HSE06 (relaxed in HSE06) predicts that a N2 molecule at an interstitial site in amorphous InGaZnO with an In:Ga:Zn ratio of 5:1:6 (at a site beside a void where it rests at charge 0 as an N2 molecule, with N bonded to Zn at 2.49 Å, and N bonded to no metal, Fermi level at the conduction band minimum, against N2 gas) (remark: a learned potential made the glass; not checked against measurements; without dispersion; one site in one model) has a formation energy (charge 0) of 0.91 eV.